According to scalar-relativistic r2SCAN, a two-atom system of uncharged N and Ne in free space (lowest electronic state found, spin-unrestricted) has an excess of α over β electrons at an interatomic distance of 2.2 Å of 3, an excess of α over β electrons at an interatomic distance of 2.4 Å of 3 and an excess of α over β electrons at an interatomic distance of 2.6 Å of 3.

At the scalar-relativistic r2SCAN level, a two-atom system of uncharged Sb and Lu in free space (lowest electronic state found, spin-unrestricted) shows an excess of α over β electrons at an interatomic distance of 1.5 Å of 0.00, an excess of α over β electrons at an interatomic distance of 1.6 Å of 0.00, an excess of α over β electrons at an interatomic distance of 1.8 Å of 0.00, an excess of α over β electrons at an interatomic distance of 2 Å of 0.00, an excess of α over β electrons at an interatomic distance of 2.2 Å of 0.00 and an excess of α over β electrons at an interatomic distance of 2.4 Å of 0.00.

According to scalar-relativistic MP2, a two-atom system of uncharged V and Y in free space (lowest electronic state found, spin-unrestricted) (remark: unlike r2SCAN's) has an excess of α over β electrons at an interatomic distance of 0.45 Å of 2, an excess of α over β electrons at an interatomic distance of 1.2 Å of 2, an excess of α over β electrons at an interatomic distance of 1.3 Å of 2, an excess of α over β electrons at an interatomic distance of 2 Å of 6 and an excess of α over β electrons at an interatomic distance of 2.2 Å of 6.

At the scalar-relativistic r2SCAN level, an isolated pair of neutral Ca and Re atoms (lowest electronic state found, spin-unrestricted) shows an excess of α over β electrons at an interatomic distance of 0.3 Å of 1, an excess of α over β electrons at an interatomic distance of 0.35 Å of 1, an excess of α over β electrons at an interatomic distance of 0.4 Å of 1, an excess of α over β electrons at an interatomic distance of 0.45 Å of 1, an excess of α over β electrons at an interatomic distance of 0.5 Å of 1 and an excess of α over β electrons at an interatomic distance of 0.6 Å of 1.

According to scalar-relativistic ωB97M-V, a two-atom system of uncharged Ar and Rh in free space (lowest electronic state found, spin-unrestricted) (remark: unlike r2SCAN's) has an excess of α over β electrons at an interatomic distance of 0.25 Å of 1, an excess of α over β electrons at an interatomic distance of 2.6 Å of 1, an excess of α over β electrons at an interatomic distance of 2.8 Å of 1 and an excess of α over β electrons at an interatomic distance of 3 Å of 1.

According to scalar-relativistic ωB97M-V, an isolated pair of neutral C and Pd atoms (lowest electronic state found, spin-unrestricted) (remark: unlike r2SCAN's) has an excess of α over β electrons at an interatomic distance of 0.6 Å of 0.00.

At the scalar-relativistic PBE0 level, a two-atom system of uncharged Cr and Pd in free space (lowest electronic state found, spin-unrestricted) (remark: unlike r2SCAN's) shows an excess of α over β electrons at an interatomic distance of 1.4 Å of 2.

According to scalar-relativistic PBE0, a two-atom system of uncharged Sn and Cs in free space (lowest electronic state found, spin-unrestricted) (remark: unlike r2SCAN's) has an excess of α over β electrons at an interatomic distance of 0.7 Å of 3.

According to scalar-relativistic Hartree-Fock, a two-atom system of uncharged K and Tl in free space (lowest electronic state found, spin-unrestricted) (remark: unlike r2SCAN's) has an excess of α over β electrons at an interatomic distance of 0.45 Å of 4.

At the scalar-relativistic Hartree-Fock level, a two-atom system of uncharged Ar and Sn in free space (lowest electronic state found, spin-unrestricted) (remark: unlike r2SCAN's) shows an excess of α over β electrons at an interatomic distance of 0.4 Å of 2 and an excess of α over β electrons at an interatomic distance of 0.45 Å of 4.

According to scalar-relativistic CCSD(T), the Ag + Ag system (two neutral atoms in free space) (lowest electronic state found, spin-unrestricted) (remark: unlike r2SCAN's) has an excess of α over β electrons at an interatomic distance of 1.1 Å of 4.

At the scalar-relativistic ωB97M-V level, an isolated pair of neutral Pd and Bi atoms (lowest electronic state found, spin-unrestricted) (remark: unlike r2SCAN's) shows an excess of α over β electrons at an interatomic distance of 0.6 Å of 3, an excess of α over β electrons at an interatomic distance of 1.3 Å of 1 and an excess of α over β electrons at an interatomic distance of 2.2 Å of 3.

According to scalar-relativistic r2SCAN, an isolated pair of neutral Ne and I atoms (lowest electronic state found, spin-unrestricted) has an excess of α over β electrons at an interatomic distance of 0.5 Å of 1, an excess of α over β electrons at an interatomic distance of 0.6 Å of 1, an excess of α over β electrons at an interatomic distance of 0.7 Å of 1, an excess of α over β electrons at an interatomic distance of 0.8 Å of 1, an excess of α over β electrons at an interatomic distance of 0.9 Å of 1 and an excess of α over β electrons at an interatomic distance of 1 Å of 1.

At the scalar-relativistic r2SCAN level, a two-atom system of uncharged V and Te in free space (lowest electronic state found, spin-unrestricted) shows an excess of α over β electrons at an interatomic distance of 0.8 Å of 1, an excess of α over β electrons at an interatomic distance of 0.9 Å of 1, an excess of α over β electrons at an interatomic distance of 1 Å of 1, an excess of α over β electrons at an interatomic distance of 1.1 Å of 5, an excess of α over β electrons at an interatomic distance of 1.2 Å of 5 and an excess of α over β electrons at an interatomic distance of 1.3 Å of 5.

According to scalar-relativistic PBE0, a two-atom system of uncharged B and Fe in free space (lowest electronic state found, spin-unrestricted) (remark: unlike r2SCAN's) has an excess of α over β electrons at an interatomic distance of 1.3 Å of 3.

At the scalar-relativistic LDA level, a two-atom system of uncharged Li and Si in free space (lowest electronic state found, spin-unrestricted) (remark: unlike r2SCAN's) shows an excess of α over β electrons at an interatomic distance of 1.4 Å of 1.

At the scalar-relativistic Hartree-Fock level, an isolated pair of neutral Al and K atoms (lowest electronic state found, spin-unrestricted) (remark: unlike r2SCAN's) shows an excess of α over β electrons at an interatomic distance of 1 Å of 0.00.

At the scalar-relativistic r2SCAN level, a two-atom system of uncharged Sr and Sb in free space (lowest electronic state found, spin-unrestricted) shows an excess of α over β electrons at an interatomic distance of 1.3 Å of 1, an excess of α over β electrons at an interatomic distance of 1.4 Å of 1, an excess of α over β electrons at an interatomic distance of 1.5 Å of 1, an excess of α over β electrons at an interatomic distance of 1.6 Å of 1, an excess of α over β electrons at an interatomic distance of 1.8 Å of 1 and an excess of α over β electrons at an interatomic distance of 2 Å of 1.

At the scalar-relativistic ωB97M-V level, an isolated pair of neutral Cl and Xe atoms (lowest electronic state found, spin-unrestricted) (remark: unlike r2SCAN's) shows an excess of α over β electrons at an interatomic distance of 0.25 Å of 3 and an excess of α over β electrons at an interatomic distance of 0.6 Å of 1.

According to scalar-relativistic PBE0, an isolated pair of neutral H and Ru atoms (lowest electronic state found, spin-unrestricted) (remark: unlike r2SCAN's) has an excess of α over β electrons at an interatomic distance of 0.07 Å of 1, an excess of α over β electrons at an interatomic distance of 0.1 Å of 1, an excess of α over β electrons at an interatomic distance of 0.125 Å of 1 and an excess of α over β electrons at an interatomic distance of 0.15 Å of 1.

At the scalar-relativistic ωB97M-V level, a two-atom system of uncharged Ga and Xe in free space (lowest electronic state found, spin-unrestricted) (remark: unlike r2SCAN's) shows an excess of α over β electrons at an interatomic distance of 0.7 Å of 1.

According to scalar-relativistic Hartree-Fock, a two-atom system of uncharged He and Sc in free space (lowest electronic state found, spin-unrestricted) (remark: unlike r2SCAN's) has an excess of α over β electrons at an interatomic distance of 0.6 Å of 1 and an excess of α over β electrons at an interatomic distance of 0.7 Å of 1.

At the scalar-relativistic Hartree-Fock level, a two-atom system of uncharged He and Ta in free space (lowest electronic state found, spin-unrestricted) (remark: unlike r2SCAN's) shows an excess of α over β electrons at an interatomic distance of 2.4 Å of 5.

According to scalar-relativistic PBE0, an isolated pair of neutral Be and Mg atoms (lowest electronic state found, spin-unrestricted) (remark: unlike r2SCAN's) has an excess of α over β electrons at an interatomic distance of 2 Å of 0.00.

At the scalar-relativistic r2SCAN level, a two-atom system of uncharged N and Se in free space (lowest electronic state found, spin-unrestricted) shows an excess of α over β electrons at an interatomic distance of 1.5 Å of 1.

According to scalar-relativistic Hartree-Fock, a two-atom system of uncharged P and Sc in free space (lowest electronic state found, spin-unrestricted) (remark: unlike r2SCAN's) has an excess of α over β electrons at an interatomic distance of 0.25 Å of 4, an excess of α over β electrons at an interatomic distance of 0.3 Å of 4, an excess of α over β electrons at an interatomic distance of 0.7 Å of 6, an excess of α over β electrons at an interatomic distance of 1.6 Å of 2 and an excess of α over β electrons at an interatomic distance of 1.8 Å of 2.

At the scalar-relativistic r2SCAN level, an isolated pair of neutral H and Zr atoms (lowest electronic state found, spin-unrestricted) shows an excess of α over β electrons at an interatomic distance of 0.05 Å of 5, an excess of α over β electrons at an interatomic distance of 0.07 Å of 5, an excess of α over β electrons at an interatomic distance of 0.1 Å of 5, an excess of α over β electrons at an interatomic distance of 0.125 Å of 5, an excess of α over β electrons at an interatomic distance of 0.15 Å of 5 and an excess of α over β electrons at an interatomic distance of 0.2 Å of 5.

According to scalar-relativistic ωB97M-V, a two-atom system of uncharged Ni and Cd in free space (lowest electronic state found, spin-unrestricted) (remark: unlike r2SCAN's) has an excess of α over β electrons at an interatomic distance of 0.3 Å of 2 and an excess of α over β electrons at an interatomic distance of 1.8 Å of 2.

At the scalar-relativistic MP2 level, an isolated pair of neutral B and Co atoms (lowest electronic state found, spin-unrestricted) (remark: unlike r2SCAN's) shows an excess of α over β electrons at an interatomic distance of 0.2 Å of 0.00, an excess of α over β electrons at an interatomic distance of 0.4 Å of 0.00, an excess of α over β electrons at an interatomic distance of 0.45 Å of 0.00, an excess of α over β electrons at an interatomic distance of 0.5 Å of 0.00, an excess of α over β electrons at an interatomic distance of 0.6 Å of 0.00 and an excess of α over β electrons at an interatomic distance of 1.3 Å of 0.00.

According to scalar-relativistic MP2, a two-atom system of uncharged Ti and V in free space (lowest electronic state found, spin-unrestricted) (remark: less sure, as one determinant describes the pair poorly; unlike r2SCAN's) has an excess of α over β electrons at an interatomic distance of 1.5 Å of 1, an excess of α over β electrons at an interatomic distance of 1.6 Å of 1 and an excess of α over β electrons at an interatomic distance of 1.8 Å of 1.

According to scalar-relativistic Hartree-Fock, an isolated pair of neutral Ba and Hf atoms (lowest electronic state found, spin-unrestricted) (remark: unlike r2SCAN's) has an excess of α over β electrons at an interatomic distance of 0.45 Å of 2, an excess of α over β electrons at an interatomic distance of 0.6 Å of 2, an excess of α over β electrons at an interatomic distance of 0.7 Å of 2 and an excess of α over β electrons at an interatomic distance of 2.6 Å of 2.

At the scalar-relativistic r2SCAN level, a two-atom system of uncharged F and Ne in free space (lowest electronic state found, spin-unrestricted) shows an excess of α over β electrons at an interatomic distance of 0.7 Å of 1, an excess of α over β electrons at an interatomic distance of 0.8 Å of 1, an excess of α over β electrons at an interatomic distance of 0.9 Å of 1, an excess of α over β electrons at an interatomic distance of 1 Å of 1, an excess of α over β electrons at an interatomic distance of 1.1 Å of 1 and an excess of α over β electrons at an interatomic distance of 1.2 Å of 1.